Compound; System; Method; Remark; Result
amorphous TiSi2O6 network; one Cl2 molecule, at one cell's bottleneck, in a ring of 7 Si and 7 O atoms, centred 1.69 Å from the nearest atom of the undisturbed glass, closest contact Cl to O 2.75 Å; transition-state theory on r2SCAN+rVV10; "not checked against measurements; a learned potential made the glass; for the intact gas, which may also react with the glass; uncertain by an order of magnitude or more; a real film may be far more permeable"; "log10 permeability coefficient (mol m⁻¹ s⁻¹ Pa⁻¹) for that cell at 200 °C, dilute gas -34.6; log10 permeability coefficient (mol m⁻¹ s⁻¹ Pa⁻¹) for that cell at 400 °C, dilute gas -29.2; log10 permeability coefficient (mol m⁻¹ s⁻¹ Pa⁻¹) for that cell at 900 °C, dilute gas -23.6"
ZrF4 in amorphous form; reaction Zr(hfac)2* + F* + Hhfac(g) → Zr(hfac)3* + HF(g) at a top Zr atom (originally bonded to 6 F), surface unit cell of 1.39 nm²; rev-vdW-DF2//r2SCAN+rVV10; "not checked against measurements; a state may be metastable; crowded by its periodic images; one site of one small amorphous model"; reaction energy of the ligand uptake step 0.90 eV
reaction MoO2I2* + H* → MoO2I* + HI* on Mo(321) precovered with 10.8 H per nm²; 1.11 nm² surface supercell; rev-vdW-DF2; "this method missed its lab check on clean surfaces' barriers; the layer rearranges into a higher form than its reference, and a lower one may exist; the path's real top is probably higher; only an estimate, as no saddle converged; the clean surface's value is doubtful"; transition-state destabilisation relative to the clean surface, both energies referenced to the gas (positive = less stable) 2.19 eV
elementary step N2H4* ⟶ NH2NH* + H* on a Ru(10-15) surface precovered with 4-isopropyltoluene at 0.6 nm⁻²; 1.69 nm² cell, cymene: p-cymene; r2SCAN+rVV10//rev-vdW-DF2; "the same calculation in rev-vdW-DF2 missed its lab check on clean surfaces' barriers; the search may have missed a lower arrangement of the layer"; "Ea from the adsorbed reactant 0.67 eV; activation energy of the reverse reaction from the separately adsorbed products 1.24 eV"